compound; symmetry; case; theory; remark; result
MgCd7Se4Te4; No. 156; -; hybrid DFT (HSE06); -; "calculated widest gap near the Fermi level 1.084 eV; calculated gap between filled and empty levels 1.084 eV"
(110)-oriented CaScSe2 surface; No. 123; 11.2 Å film; DFT (r2SCAN); -; "mean distance to the nearest neighbour 2.763 Å; distance between the film's outermost nuclei 8.802 Å; shortest distance between two atoms 2.587 Å"
Ta2Au; Fmmm; -; r²SCAN+D3(BJ)-ATM+SOC; -; volume 17 Å³ per atom
Mo2CrRuN4; No. 164; O_N defect (next to 3 Mo and 3 Ru), 1 in 16; hybrid DFT (HSE06); -; "density of states within about 0.4 eV of the Fermi level 0.281 states/eV per atom; spin polarisation near the Fermi level -3.21 %; net spin moment of the cell 5.145 μB; largest spin moment on one atom 2.460 μB"
BaSrFe4Se8; No. 83; -; TM; not the ground state; net magnetic moment 0.9 μB per atom
(110)-oriented Pt5Zn4Ga surface; No. 123; 8.0 Å film; DFT (r2SCAN); -; "mean distance to the nearest neighbour 2.606 Å; distance between the film's outermost nuclei 7.025 Å; shortest distance between two atoms 2.493 Å"
double perovskite Cs2AgAuCl6; No. 139; Te_Cl defect (next to 1 Ag), 1 in 24; DFT (r2SCAN); -; "lattice constant a 7.364 Å; lattice constant c 11.28 Å; mean distance from the doped site to its nearest neighbour 2.576 Å; change in volume per atom 2.109 %"
WMo4N5; No. 187; neutral V_N defect (site 2 of 3), 40-atom cell, from the pure elements; r²SCAN+SOC; doubtful: the cell isn't fully relaxed; formation energy 0.2 eV
MoSi2-type Cr2Al; -; Au_Cr defect, 1 in 18; vdW-DF3-opt2; -; density of states within about 0.4 eV of the Fermi level 0.728 states/eV per atom
LaYAgCu; P4mm; Fe substituting for Cu, 1 in 8; hybrid DFT (HSE06); -; density of states within about 0.4 eV of the Fermi level 0.681 states/eV per atom
Y2Pt2Ga2Sn; No. 1; -; DFT (r2SCAN); -; "density 9.762 g/cm³; mean distance to the nearest neighbour 2.718 Å; lattice constant a 5.602 Å; lattice constant b 7.083 Å; lattice constant c 8.109 Å; mean distance from Ga to its 6 nearest neighbours 2.757 Å"
(110)-oriented Ti4NbRu5 surface; No. 123; 6.5 Å film; BLYP; -; density of states within about 0.2 eV of the Fermi level 0.811 states/eV per atom
AlPTe2Se2; No. 1; -; N12-SX; -; calculated band gap 1.5 eV
AuCu5Sn5Bi; No. 1; neutral Au_i defect, 24-atom cell; r²SCAN+SOC; -; density of states within about 0.4 eV of the Fermi level 0.333 states/eV per atom
VCd3Ga3; No. 166; -; hybrid DFT (HSE06); -; calculated band gap 0.0 eV
Mn3Rh; -; slab model of the (111) surface, about 8 Å thick, with Ir for the outermost Mn; rVV10; -; work function 5.3 eV
LiLa2O3H; Immm; (010) surface, 9.3 Å film; BLYP+D3; doubtful: it includes the strain energy of another functional's geometry; surface energy 1.6 J/m²
Mn3CuSn2S8; No. 160; neutral Cu_S defect (4-fold site), 28-atom cell; DFT (r2SCAN); doubtful: it relaxed to a cell whose proportions differ from the given one's by over 8%; "density of states within about 0.4 eV of the Fermi level 0.258 states/eV per atom; spin polarisation near the Fermi level 49.67 %; net spin moment of the cell 27.85 μB; largest spin moment on one atom 4.265 μB"
RbTl2ClBr2; No. 8; -; DFT (r2SCAN); doubtful; hole mass (harmonic mean over directions) 0.903 m_e
Hf2PdAu3; P4mm; -; DFT-PBEsol; without LO-TO splitting; highest zone-center phonon frequency 168 cm⁻¹
CsAlH2; No. 63; -; DFT-PBEsol; -; calculated band gap 0.8 eV
Nb4GaGe; P4/mcc; (101) surface, 8.0 Å film; r²SCAN+SOC; -; work function 3.9 eV
LiNiSO4F; P-1; neutral O vacancy (site 2 of 4), 32-atom cell; BEEF-vdW; -; "net spin moment of the cell 0.000 μB; largest spin moment on one atom 1.648 μB"
Mg3ZrIr4; P4/mmm; neutral Zr-on-Mg antisite (site 1 of 3), 32-atom cell; DFT (r2SCAN); -; density of states within about 0.4 eV of the Fermi level 0.321 states/eV per atom
Hf4AuZnC2; P-6m2; (11-20) surface, 8.1 Å film; PET-OMAD-S (machine-learned potential); -; surface energy 2.1 J/m²
MgGa2Te4; No. 5; -; hybrid DFT (HSE06); -; hole mass (harmonic mean over directions) 0.331 m_e
AsSe2; C2/m; P substituting for Se (site 3 of 4), 1 in 24; r²SCAN+D3(BJ); -; "lattice constant a 15.70 Å; lattice constant b 3.834 Å; lattice constant c 12.01 Å; mean distance from the doped site to its nearest neighbour 2.239 Å; change in volume per atom -0.442 %"
BaYZn2Ge2; P63/mmc; Cu substituting for Zn, 1 in 12; MACE-MPA-0 (machine-learned potential); -; substitution energy 0.0 eV
Ca5Mg; P-6m2; Ag substituting for Mg, 1 in 4; DFT (LDA); doubtful: it includes the strain energy of another functional's geometry; substitution energy -0.7 eV
(100)-oriented RuZn3 surface; No. 139; 5.6 Å film; hybrid DFT (HSE06); -; calculated band gap 0.0 eV
CrAg3S4; No. 121; Br_S defect, 1 in 16; vdW-DF-C09; -; "density of states within about 0.4 eV of the Fermi level 0.305 states/eV per atom; spin polarisation near the Fermi level 78.23 %; net spin moment of the cell 5 μB; largest spin moment on one atom 1.753 μB"
(110)-oriented MgLa2 surface; No. 123; 7.9 Å film; hybrid DFT (HSE06); -; density of states within about 0.2 eV of the Fermi level 1.055 states/eV per atom